{"compound": "Y5AuSe4", "space_group": "I4/m", "method": "r²SCAN+SOC", "N(E) within ~0.4 eV of EF [states/eV per atom]": 0.429}
{"compound": "L12 ytterbium trialuminide", "method": "HSE06", "N(E) within ~0.2 eV of EF [states/eV per atom]": 0.254, "average band velocity magnitude at EF [10⁵ m/s]": 9.994}